Relaxed structures from a DFT study of the aqueous cleavage of the Sn-O bond of Sn(OH)3-OSn(OH)3 (a cluster model of SnO2) by NH2OH (by its O); 3 further explicit waters

They can include metastable forms and fragments. Learned potentials proposed many of the starting structures.

An intermediate (15 H, 1 N, 11 O and 2 Sn atoms, singlet), relaxed in B3LYP-D4 in a continuum of water:
29
pbc="F F F"
O -0.132 -2.466 0.612
Sn -0.885 -1.49 -1.03
O -0.534 -2.95 -2.398
O -2.851 -1.933 -0.782
O -1.056 0.147 0.388
Sn 0.204 1.793 0.906
O 0.109 1.319 2.898
O 1.569 3.275 1.019
O -1.32 3.117 0.787
O 1.785 0.303 0.854
N 1.596 -0.687 1.833
O -1.068 0.093 -2.346
O 0.484 1.841 -1.29
O 1.355 -1.08 -1.349
H 0.997 -1.474 1.442
H -1.373 -3.347 -2.68
H -3.36 -1.142 -0.547
H -0.804 1.192 3.198
H 2.46 2.912 1.143
H -2.131 2.672 0.494
H 0.258 -3.317 0.357
H 2.513 -1.046 2.129
H -1.519 -0.167 1.182
H -0.808 -0.174 -3.243
H 1.102 -0.249 2.642
H 0.351 2.733 -1.652
H 1.523 -0.577 -2.163
H -0.139 1.204 -1.807
H 1.677 -0.501 -0.599

The products' complex (15 H, 1 N, 11 O and 2 Sn atoms, singlet), relaxed in B3LYP-D4 in a continuum of water:
29
pbc="F F F"
O 1.727 0.475 0.304
Sn -0.507 -0.931 -2.447
O -2.048 -0.522 -3.645
O 0.985 0.407 -2.193
O -1.575 0.353 -1.048
Sn 0.364 1.409 1.836
O -0.358 2.31 0.123
O 1.171 0.003 3.092
O -0.975 2.222 3.135
O -1.073 -0.206 1.449
N -0.601 -1.5 1.684
O 0.409 -2.104 -3.829
O 1.809 2.783 2.233
O -0.621 -2.285 -0.96
H 2.028 -0.422 0.52
H -1.931 -0.967 -4.5
H 1.731 0.217 -2.785
H -0.957 3.035 0.363
H 2.14 0.015 3.065
H -1.772 1.672 3.187
H 0.277 -1.428 2.245
H -1.3 -2.028 2.225
H -1.11 1.227 -0.816
H 1.231 -2.483 -3.479
H -0.449 -1.973 0.756
H 1.832 3.459 1.538
H 1.45 0.463 -0.67
H -1.573 -0.046 -0.127
H -0.306 -3.154 -1.257

The reactants' complex (15 H, 1 N, 11 O and 2 Sn atoms, singlet), relaxed in B3LYP-D4 in a continuum of water:
29
pbc="F F F"
O 0.517 -0.128 -2.568
Sn 1.618 -1.042 -1.146
O 1.719 -3.038 -1.095
O 3.374 -1.014 -2.168
O -0.192 -1.115 -0.024
Sn -1.077 0.015 1.599
O -1.715 -1.727 2.421
O -0.041 1.664 0.909
O -1.784 0.984 3.236
O -0.957 2.66 -1.259
N -1.543 1.525 -1.842
O 0.923 -0.425 2.602
O -2.651 0.322 0.307
O 2.278 0.068 0.416
H 1.05 0.086 -3.351
H 0.995 -3.404 -0.562
H 3.638 -0.106 -2.383
H -1.467 -2.478 1.862
H 0.884 1.421 0.706
H -1.526 1.918 3.212
H -0.791 0.88 -2.21
H -2.143 1.842 -2.612
H -0.868 -1.643 -0.478
H 1.627 -0.326 1.896
H -2.122 1.017 -1.104
H -3.379 0.798 0.736
H -0.568 2.31 -0.37
H 0.976 -1.34 2.926
H 3.224 0.274 0.342
